C7H4F2Se (No. 11), at 0.5 GPa by LDA -> direction-averaged hole mass mh (harmonic mean) 6.714 m_e
BaSiBi2 (No. 63) by r2SCAN -> calculated band gap Eg 0.00 eV
CsIBr6 (No. 148) by r2SCAN -> cell volume per atom 36.8 Å^3/atom
Zr2Mn3Ga (R-3m), at 5 GPa by PBEsol -> cell volume per atom 14.0 Å^3/atom
InAlNSb (No. 156) by r2SCAN -> length of lattice vector a 3.914 angstrom, c 6.521 angstrom, calculated density 5.327 g/cm^3, mean NN distance 2.158 angstrom
V2ReS4Se2 (No. 156) by v2-sregTM -> total magnetic moment per atom 0.23 μ_B/atom
RuFe2AlC (No. 123) by PBEsol+SOC -> total magnetic moment per atom 0.57 μ_B/atom
CsSbN2 (No. 227), at 2 GPa by LC-ωPBE -> calculated direct gap Eg,dir 7.429 eV
Ge7S2SeTe4 (No. 160) by PBEsol -> formation energy from the elements -0.14 eV per atom
GaB4AsSb4 (No. 8), -3.6% biaxial strain in the (001) plane by r2SCAN -> density of states N(E) averaged over approximately EF ± 0.2 eV 0.084 states/eV per atom, average in-plane normal stress (+ tensile, − compressive) -7.571 GPa
ordered PbS0.2Se0.8 (No. 12), +1% biaxial strain in the (001) plane by GFN1-xTB (tight binding) -> strain-induced change in total energy 2.148 meV atom⁻¹, average in-plane normal stress (+ tensile, − compressive) 1.380 GPa
La8In6AlTl (No. 42) by r2SCAN -> density of states N(E) averaged over approximately EF ± 0.4 eV 0.994 states/eV per atom